At the rev-vdW-DF2 level, the surface reaction Rh(CH2CHCH2)2* + O* ⟶ Rh(CH2CHCH2)(CH2CHCH)* + OH* on the Rh(211) slab (remark: this method missed its lab check) shows an activation barrier with respect to the separately adsorbed reactants of 1.40 eV.

According to r²SCAN+rVV10//rev-vdW-DF2, the reaction TaI5* + AlH2* → TaI4* + AlH2I* on the Al-terminated Al3Ta(110) surface (remark: the same calculation in rev-vdW-DF2 missed its lab check; a lower minimum lies just before the saddle; further bonds break past the saddle) has an activation barrier with respect to the separately adsorbed reactants of 0.11 eV.

At the rev-vdW-DF2 level, the surface reaction C2H5* + O* ⟶ C2H4* + OH* on the Mo(110) slab (remark: this method missed its lab check) shows an activation barrier with respect to the separately adsorbed reactants of 1.26 eV.

According to optB88-vdW//rev-vdW-DF2, the reaction MoF6* + SiH3* → MoF5* + SiH3F* on Si-terminated hexagonal MoSi2(10-11) (remark: the same calculation in rev-vdW-DF2 missed its lab check; the surface itself rearranges; only an estimate, as no saddle converged; further bonds break past the saddle) has an activation barrier with respect to the separately adsorbed reactants of 1.83 eV.

According to RPBE//rev-vdW-DF2, the reaction of adsorbed cyclo[CCHCHCHCHCH] with adsorbed O to adsorbed cyclo[CCCHCHCHCH] and OH on Ir(211) has an activation barrier with respect to the separately adsorbed reactants of 1.63 eV.

According to RPBE//rev-vdW-DF2, the Langmuir–Hinshelwood reaction between Mo(NH2)Br* and H* giving Mo(NH2)* and HBr* on Mo/N-terminated beta-Mo2N(001) (remark: the program warned about an electronic state; the saddle is only one stage's, and another may be higher; DFT didn't follow the whole path; the top lies below the separated reactants or products) has an activation barrier with respect to the separately adsorbed reactants of 2.53 eV.

According to rev-vdW-DF2, the reaction of adsorbed cyclo[CH2CH2CHCHCH2CHCHCH] with adsorbed O to adsorbed cyclo[CH2CHCHCH2CHCHCHCH] and OH on Cu(111) (remark: this method missed its lab check) has an activation barrier with respect to the separately adsorbed reactants of 0.56 eV.

According to r²SCAN+rVV10//rev-vdW-DF2, the surface reaction Ru(C2H5)F4* + H* ⟶ RuF4* + C2H6* on the Ru(0001) slab (remark: the same calculation in rev-vdW-DF2 missed its lab check; only an estimate, as no saddle converged) has an activation barrier with respect to the separately adsorbed reactants of 1.14 eV.

According to r²SCAN+rVV10//rev-vdW-DF2, the reaction Ti(N(CH3)2)* + H* → Ti* + HN(CH3)2* on N/Ti-terminated TiN(100) (remark: the same calculation in rev-vdW-DF2 missed its lab check; the saddle is only one stage's, and another may be higher; DFT didn't follow the whole path) has an activation barrier with respect to the separately adsorbed reactants of 1.59 eV.

At the r²SCAN+rVV10//rev-vdW-DF2 level, the reaction TiCl4* + AlCl2* → AlCl3* + TiCl3* on the Al-terminated Al3Ti(110) surface (remark: the same calculation in rev-vdW-DF2 missed its lab check; may include the slab's own magnetism) shows an activation barrier with respect to the separately adsorbed reactants of 0.33 eV.

According to rev-vdW-DF2, the reaction Al(CH3)3Cl* + RhCl2* → Al(CH3)2Cl* + Rh(CH3)Cl2* on Al/Rh-terminated RhAl(110) (remark: this method missed its lab check; a pose with a barely broken bond is lower; the saddle is only one stage's, and another may be higher; DFT didn't follow the whole path) has an activation barrier with respect to the separately adsorbed reactants of 0.65 eV.

According to RPBE//rev-vdW-DF2, the reaction between the adsorbates Ti(N(CH3)2)2Cl2 and AlH2 that leaves Ti(N(CH3)2)2Cl and AlH2Cl bound to the aluminum-terminated (110) face of gamma-TiAl has an activation barrier with respect to the separately adsorbed reactants of 0.52 eV.

According to rev-vdW-DF2, the surface reaction CH3CH(CH)NC(CH3)N* + O* ⟶ CH3CH(C)NC(CH3)N* + OH* on the Co(0001) slab (remark: this method missed its lab check) has an activation barrier with respect to the separately adsorbed reactants of 1.36 eV.

According to rev-vdW-DF2, the reaction Ni(tmeda)Cl2* + Al(C2H5)3* → Ni(tmeda)Cl* + Al(C2H5)3Cl* on Al/Ni-terminated NiAl(110) (tmeda: tetramethylethylenediamine) (remark: this method missed its lab check; only an estimate, as no saddle converged; further bonds break past the saddle) has an activation barrier with respect to the separately adsorbed reactants of 0.47 eV.

At the r²SCAN+rVV10//rev-vdW-DF2 level, the reaction TaCl5* + SiCl3* → TaCl4* + SiCl4* on Si-terminated TaSi2(10-12) (remark: the same calculation in rev-vdW-DF2 missed its lab check; the surface itself rearranges; the barrier may be far too high, as the path may not begin at the reactant's lowest pose; further bonds break past the saddle) shows an activation barrier with respect to the separately adsorbed reactants of 1.64 eV.

According to optB88-vdW//rev-vdW-DF2, the surface reaction NbF5* + Si* → NbF4* + SiF* on the Si-terminated NbSi2(10-12) surface (remark: the same calculation in rev-vdW-DF2 missed its lab check) has an activation barrier with respect to the separately adsorbed reactants of 0.73 eV.

At the RPBE//rev-vdW-DF2 level, the W(110) surface reaction H* + AlCl* → HCl* + Al* (remark: the top lies below the separated reactants or products) shows an activation barrier with respect to the separately adsorbed reactants of 2.41 eV.

According to optB88-vdW//rev-vdW-DF2, the reaction Co(tmeda)Cl2* + AlCl2* → Co(tmeda)Cl* + AlCl3* on Al/Co-terminated CoAl(110) (tmeda: tetramethylethylenediamine) (remark: the same calculation in rev-vdW-DF2 missed its lab check; a lower minimum lies just before the saddle; only an estimate, as no saddle converged; the top lies below the separated reactants or products) has an activation barrier with respect to the separately adsorbed reactants of -0.22 eV.

At the r²SCAN+rVV10//rev-vdW-DF2 level, the reaction Al(CH3CH(CH2)CH3)3* + ScCp2Cl* → Al(CH3CH(CH2)CH3)3Cl* + ScCp2* on Al/Sc-terminated Al3Sc(111) (remark: the same calculation in rev-vdW-DF2 missed its lab check; the path may rise further; only an estimate, as no saddle converged) shows an activation barrier with respect to the separately adsorbed reactants of 0.72 eV.

According to r²SCAN+rVV10//rev-vdW-DF2, Cl* + Si3H8* → HCl* + SiH3SiH2SiH2* on Si-terminated C54-structured TiSi2(111) (remark: the same calculation in rev-vdW-DF2 missed its lab check) has an activation barrier with respect to the separately adsorbed reactants of 1.35 eV.

According to r²SCAN+rVV10//rev-vdW-DF2, the reaction Cu(hfac)(vtms)* + H* → Cu(vtms)* + Hhfac* on Al-terminated θ-CuAl2(001) (Hhfac: hexafluoroacetylacetone (enol), hfac: hexafluoroacetylacetonate, vtms: vinyltrimethylsilane, SiC5H12) (remark: the same calculation in rev-vdW-DF2 missed its lab check; only an estimate, as no saddle converged) has an activation barrier with respect to the separately adsorbed reactants of 0.81 eV.

According to rev-vdW-DF2, the reaction tmeda* + O* → CH3N(CH3)CH2CHN(CH3)CH3* + OH* on Ni(111) (tmeda: tetramethylethylenediamine) (remark: this method missed its lab check) has an activation barrier with respect to the separately adsorbed reactants of 1.39 eV.